DFT results

formula & symmetry & case & theory & remark & result \\
\hline
hydroxylated m-HfO$_{2}$(001) with 7.6 bridging OH/nm² & - & band of the bend of OH bonded to two Hf (the highest in wavenumber of 4 such; one mode per cell) at the reacting site after the step O-H* + MoO2Cl2 → O-MoO2Cl* + HCl, supercell cross-section 1.1 nm² & r²SCAN+rVV10 & such values missed their lab check in r2SCAN+rVV10; the product may have lower forms & wave number (harmonic) 1215 cm-1; harmonic band position after H → D exchange 879 cm-1 \\
MoH2Cp2 adsorbed on Si-terminated tetragonal MoSi2(112) precovered with 7.3 H per nm² & - & cell cross-section 1.65 nm^2 & RPBE//rev-vdW-DF2 & the same calculation in rev-vdW-DF2 missed its lab check on clean surfaces; the surface itself rearranges & energy of adsorption (negative = exothermic) 0.04 eV \\
CdI2-type hafnium disulphide & - & hafnium-site vanadium & DFT-HSE06 & less sure for a partly filled d or f shell; a charge may not be stable; this method missed its lab check & (−/2−) charge transition level above the VBM 1.77 eV; (−/2−) charge transition level below the CBM 0.09 eV \\
gas-phase dissociative ionization e⁻ + Cu(NMe2)2 → Cu(NMe2) + NMe2⁺ (rearranged) + 2 e⁻ & - & - & PBE0-D3(BJ)//ωB97X-D3(BJ) & not checked against measurements & thermochemical reaction threshold ΔE(0 K) 8.55 eV \\
antipolar orthorhombic (Pbca) HfO2 with Y on 6.25% of the cation sites and compensating vacancies on 1.56% of the O sites & - & clamped to the polar phase's (111) plane at +2% biaxial strain, in its own lowest orientation, one quasi-random Hf30Y2O63 cell & DFT-r2SCAN & not checked against measurements & relative energy (polar Pca2_1 film = 0) -7.2 meV per formula unit \\
hydroxylated wurtzite ZnO(0001) (5.6 bridging OH/nm²) & - & surface O atom (bonded to Mo of the adsorbate; 0.6 Å above the adsorbate-free surface's top heavy atom) beside intact adsorbed MoF6, θ = 0.92 nm⁻² & r²SCAN on r²SCAN+rVV10 geometries & the slab has an unscreened polarization field; partly dissociated, with a bond stretched by over 18%; a bond of the surface opens & ground-state Bader charge of O -0.86 e \\
Pd in place of one Si atom 1.6 Å below the Ni/Si-terminated NiSi(010) surface & - & axes b < a < c & BEEF-vdW on rescaled rev-vdW-DF2 geometries & the same calculation in rev-vdW-DF2 missed its lab check on pure metals; a host atom moved far off its site & substitution energy of Pd for Si relative to bulk Pd and bulk Si 0.57 eV; E$_{seg}$ (vs. equivalent site 5.0 Å deep, negative when this site is preferred) -0.81 eV \\
gaseous TaCl4(NiPr2)⁺ & - & doublet, cation of: tetrachloro(diisopropylamido)tantalum & ωB97X-D3(BJ) & the ion is at best metastable & maximum Hirshfeld spin population on a single Cl atom 0.06; diisopropylamido-ligand Hirshfeld spin 0.90 \\
tetragonal ordered In$_{0.5}$Al$_{0.5}$P & P$\bar{4}$m2 & aluminum-site tantalum & r²SCAN with HSE06 band edges & - & zero-phonon energy for hole capture at a centre of charge 0 1.14 eV; Franck-Condon shift d$_{FC}$ for capture of a hole by a center of charge 0 0.14 eV; luminescence band width at room temperature for capture of a hole by the defect with charge 0 0.20 eV \\
Pca2₁ Hf$_{0.5}$Zr$_{0.5}$O$_{2}$ with 6.25% La on cation sites and 3.12% Cl on anion sites & - & zero stress, single Hf$_{15}$Zr$_{15}$La$_{2}$O$_{62}$Cl$_{2}$ SQS, single domain, axis 1 ∥ long axis, axis 3 ∥ P (fluorite reference) & DFT-r2SCAN & not checked against measurements & elastic constant C$_{11}$ 326 GPa; elastic constant C$_{22}$ 344 GPa; elastic constant C$_{33}$ 345 GPa; elastic constant C$_{23}$ 115 GPa; elastic constant C$_{13}$ 90 GPa; elastic constant C$_{12}$ 129 GPa \\
a-InGaZnO (In:Ga:Zn = 3:2:1) & - & O atom (bonded to 1 In and 3 Zn at 1.95 to 2.25 Å), undefected host, quenched structure no. 7 & HSE06 on r²SCAN geometries & such values missed their lab check; a learned potential made the glass; the sign means little, as η is near 1 & ¹⁷O quadrupolar coupling constant C_Q -2.08 MHz \\
antimony(III) telluride & - & recoiling Te atom, tetradymite structure, site with 3 Sb neighbours, 140 atoms, T = 0 K, r2SCAN+rVV10 lattice, knock-on along [-1 0.34 0.66 -0.45] at 100° to the closest bond direction, path passing 1.7 Å from the Te atom 3.5 Å ahead, one run, E$_{PKA}$ = 17.2 eV & HSE06 on r²SCAN geometries & not checked against measurements & maximum potential energy along the trajectory relative to the perfect crystal 12.00 eV \\